Simulation summary

1. a-Ga2O3, Ga atom (bonded to 5 O at 1.85 to 2.25 Å), quenched structure 4, no defects: HSE06 on r2SCAN geometries (remark: such values missed their lab check; a learned potential made the glass) quadrupole interaction constant C_Q of the ⁷¹Ga nucleus -18.4 MHz
2. amorphous InGaZnO4, Ga atom (bonded to 4 O; 2.71 Å from the defect) at an O vacancy (charge +2; the missing O was bonded to 1 In and 2 Ga; nearest metals In at 2.1 Å, Ga at 2.6 Å, Ga at 2.7 Å, Ga at 2.8 Å and Zn at 3.0 Å): LAK on r2SCAN geometries (remark: such values missed their lab check; a learned potential made the glass; includes a lasting rearrangement of the glass) quadrupole interaction constant C_Q of the ⁷¹Ga nucleus 25.7 MHz
3. a-In–Ga–Zn–O with cation ratio In:Ga:Zn = 1:4:1, Ga atom (bonded to 4 O at 1.83 to 1.89 Å), quenched structure 1, no defects: r2SCAN with semicore states (remark: such values missed their lab check; a learned potential made the glass) quadrupole interaction constant C_Q of the ⁷¹Ga nucleus -22.5 MHz